Computed values

DFT (r2SCAN) run on AgZn2InTe4 in I-42m, No. 121, (001) surface finished: surface energy = 0.3 J/m²
derived from HSE06, and from the study of doping limits (r²SCAN+rVV10, against HSE06's band edges) run on Cd4GeSe6 in Cc, No. 9 finished: span between the two doping limits = 1.49 eV
DFT (LDA) run on Zr48CrSi15 in P1 finished: volume = 19 Å³ per atom
DFT (r2SCAN) run on La2Ni4GaSi3 in P-4m2, interstitial H finished: change of the cell's net moment with one H atom added = 0.00 μB
DFT (r2SCAN) run on perovskite BaSnO3 finished: depth of the self-trapped hole's level = 0.97 eV, hole self-trapping energy = 0.23 eV
hybrid DFT (HSE06) run on CaSiF6 in R-3, No. 148 finished: theoretical band gap = 9.7 eV
DFT (PBEsol) run on Ca7GeRu16O48 in Cm, No. 8 finished: bulk modulus = 87 GPa
r²SCAN, against HSE06's band edges run on ordered AgGaSe0.5S1.5 in C2, No. 5, Zn(Ga) defect finished: defect's deepest level, from the nearer band edge = 0.11 eV, defect's acceptor level, above the valence-band top = 0.11 eV
DFT (r2SCAN) run on Pt2MnSi in Pnma, No. 62 finished: volume = 15 Å³ per atom
r²SCAN+rVV10 run on InZr4Te8 in R-3m, No. 166 finished: theoretical band gap = 0.0 eV
the study of adsorption in HSE06 (starting from r²SCAN's structures) run on Sc3Pt5 in Cmmm, No. 65, (221) surface finished: adsorption energy of CO by HSE06 = -1.771 eV
DFT (PBEsol) run on Sc2Hf3N4 in P-3m1, No. 164 finished: bulk modulus = 209 GPa
DFT (r2SCAN) run on Pd5Te6 in C2/m, No. 12 finished: bulk modulus = 60 GPa
HSE06 without dispersion (on r²SCAN+rVV10's structures) run on FeNbTe3 in P21/m, No. 11, scheme: MBD-FI, parts: layers finished: exfoliation energy in HSE06 without a dispersion term = 1.6 meV/Å²
DFT (r2SCAN) run on YCr(BO3)2 in R-3, No. 148 finished: theoretical band gap = 3.2 eV
hybrid DFT (HSE06) run on Cd3ZnTe4 in I-42m finished: theoretical least direct gap = 1.68 eV, theoretical band gap with spin-orbit coupling = 1.38 eV
r²SCAN+rVV10 run on Sr5Sn2Bi in I4/mcm, No. 140, (001) surface finished: surface energy = 0.6 J/m²
DFT (r2SCAN) run on ordered Bi2Se0.5S2.5 in C2/m, No. 12, (001) surface (remark: on (001), next to Bi and S) finished: barrier to splitting adsorbed H2 in r2SCAN = 0.85 eV, barrier to splitting gaseous H2 in r2SCAN = 0.791 eV, energy of H2's fragments side by side in r2SCAN = 0.35 eV, transition-state energy for splitting H2 in r2SCAN = 0.79 eV
r²SCAN+rVV10 run on Ag2GaTe3 in Cc, No. 9, (11-1) surface finished: surface energy = 0.4 J/m²
DFT (r2SCAN) run on Ta2B in P-3m1, No. 164, no spin finished: formation energy = -0.4 eV per atom
DFT (r2SCAN) run on Hf3Ga2Sb in Pbcm, No. 57 finished: bulk modulus = 129 GPa
DFT (r2SCAN) run on HfSiO4 in I41/amd finished: depth of the self-trapped hole's level = 1.36 eV, hole self-trapping energy = 0.363 eV
DFT (r2SCAN) run on Zr4NbGa3 in I4/mcm, (100) surface, slab: large finished: adsorption energy of OH by r2SCAN = -2.618 eV
DFT (r2SCAN) run on YTi4N6 in C2/m, neutral N vacancy finished: change of the net moment by a vacancy = 0.00 μB
DFT (r2SCAN) run on Mn5Al6 in Immm, No. 71 finished: largest atomic moment = 3.06 μB, magnetisation = 1.06 T, size of the spin polarisation at Fermi level = 16 %, lead of parallel spins over the best other order = 36 meV per magnetic atom
r²SCAN+rVV10 run on KAg2NbSe4 in Ama2, No. 40 finished: formation energy = -0.7 eV per atom
DFT (r2SCAN) run on Hg8Cd3WTe8S4 in Cm finished: density = 7.10 g/cm³, energy above competing phases = 216 meV/atom, cohesive energy = 2.06 eV/atom, states at Fermi level = 0.16 per eV per atom
r²SCAN+U run on Li3Cr2(PO4)2F2 in P-1, No. 2 finished: density = 3.25 g/cm³, energy above competing phases = 36 meV/atom
band alignment (HSE06, as a correction to r²SCAN+rVV10) run on chalcopyrite AgGaSe2 in I-42d, No. 122, (110) surface finished: margin for making hydrogen at pH 7 by HSE06 = -0.56 eV, margin for making oxygen at pH 7 by HSE06 = 0.76 eV, limiting margin for splitting neutral water by HSE06 at the most stable face = -0.56 eV
r²SCAN+rVV10 run on In2GeTe in I-42d finished: density = 5.53 g/cm³, energy above competing phases = 4 meV/atom, cohesive energy = 3.17 eV/atom
hybrid DFT (HSE06) run on Y3GaTe2 in C2/m, No. 12 finished: theoretical band gap = 0.0 eV
DFT (r2SCAN) run on Lu16MgO24 in R3, No. 146, no spin finished: density = 9.48 g/cm³, cohesive energy = 7.06 eV/atom